DFT results

* transition state of the gas-phase ligand exchange Ti(CH3)CpCl2 + Al(CH3)3 → Ti(CH3)2CpCl + Al(CH3)2Cl, step 2 of 2 on the singlet surface: ωB97X-D3(BJ) Al–Cl distance (bond formed in the reaction) 2.15 angstrom, Mayer bond order of the new Al–Cl bond made by the reaction 1.00
* product complex of the vapor-phase ligand redistribution SnCl2 + AlI3 → SnClI + AlClI2, total electron spin 0: ωB97X-D3(BJ) Al–Cl distance (bond formed in the reaction) 2.09 angstrom, Mayer bond order of the new Al–Cl bond made by the reaction 1.22
* ligand-exchange intermediate for YCl3(g) + Al(C2H5)3(g) → Y(C2H5)Cl2(g) + Al(C2H5)2Cl(g), S = 0, new bonds formed and old bonds not yet broken: ωB97X-D3(BJ) Al–Cl distance (bond formed in the reaction) 2.34 angstrom, Mayer bond order of the new Al–Cl bond made by the reaction 0.55